First-principles data

We ran r2SCAN+rVV10 on the reaction Hf(NMe2)4 → C8H23HfN4* + H* (by C-H scission; Hf(NMe2)4 = tetrakis(dimethylamido)hafnium) at a full inhibitor layer of phenol (bound by phenol → C6H5O* + ½ H2; 2.5 per nm²), less one molecule per cell, on clean Ru(0001) surface (1.57 nm² cell) (remark: an unconfirmed saddle) and found that its Bader charge on the reacting Ru atom in the transition state is 0.05 e, its Bader charge on the reacting C atom in the transition state is 0.34 e and its Bader charge on the reacting H atom in the transition state is -0.12 e.